r²SCAN+rVV10 gives TaGeSb (space group P4/nmm) an energy of formation of -0.24 eV/atom.

DFT (r2SCAN) gives Ga3Rh5O12 (space group P1) a bulk modulus of 248 GPa.

DFT (r2SCAN) gives a (01-12)-oriented LiLa2Mg3 surface (space group R-3m) a work function of 2.99 eV.

Boltzmann equation in r²SCAN predicts that CuB3SeS3 (space group C2/m) (temperature: 300) has a mean width of the phonons, as a share of their frequency, in r2SCAN at 300 K of 2.5 % and a share of the lattice thermal conductivity that is tunnelling between modes at 300 K by the Boltzmann equation in r2SCAN of 5.28 %.

DFT (r2SCAN) predicts that Cs8AlO4 (space group I-42m) (wavelength: 555, thickness: 200) has a redness a* of 2, a yellowness b* of -16, a chroma C* of 16, a share of sunlight that a flat surface absorbs of 76 %, a transmittance of daylight through a film 200 nm thick of 53 % and a width of the hyperbolic range of photon energy of 0.00 eV.

DFT-PBEsol predicts that Ti2MoC2O (space group P6_3/mmc) has a shear modulus of 162 GPa and a Young's modulus of 408 GPa.

phonons at Γ and the response to a field (r²SCAN+rVV10) gives In4Se2S (space group Pnnm) (temperature: 300, bands: hse06, carriers: electrons, doping: 19) a static permittivity, as AMSET was given it of 25.5 and a polar phonon's effective energy of 18 meV.

r²SCAN+rVV10 predicts that Bi2Ge3Te6 (space group R-3m) (remark: without LO-TO splitting) has a top optical phonon of 160 cm-1.